Calculated properties

1. sodium lithium telluride Na7LiTe4 (P-43m, #215): EV93 hole mass (harmonic mean over directions) 0.793 m_e
2. intermetallic MnCo2Pb3 (Cmmm, #65): PBEsol lowest optical phonon at the zone centre (negative if imaginary) 52.79 cm⁻¹
3. Zr4BN3 (Pm-3m, #221): PBEsol (remark: without LO-TO splitting) top optical phonon 581 cm⁻¹
4. Sc3CoIn2 (P4/mmm): BLYP density of states within about 0.2 eV of the Fermi level 0.723 states/eV per atom